DFT results

The Ag_Zn–In_Zn complex in wurtzite ZnO (charge +1, spin 1/2, about C1 symmetry, nucleus: Zn with 4 O at 1.95 to 1.99 Å, 3.05 Å from the atom with the most spin) was studied in HSE06 (remark: the sign means little, as η is near 1), where its quadrupole coupling eQVzz/h of ⁶⁷Zn equals -7.02 MHz and its field-gradient asymmetry η equals 0.92.